Simulation summary

## monoclinic Cs₂K₅Mo₃O₁₃ [P2/c]
r²SCAN+U results
energy of formation: -2.06 eV/atom

## GeSi15C16 [Pm]
HSE06+D3 results
net moment: 0.00 μB/atom

## Dy2Mg2NiCuBi4 [R3m], (01-18) surface
r2SCAN meta-GGA results
remark: on the second side of (01−18), next to Ni
barrier to splitting adsorbed H2 in r2SCAN: 0.03 eV

## Bi2MgCdZnBr12 [P312]
r2SCAN meta-GGA results
shear modulus: 6 GPa
Young's modulus: 14 GPa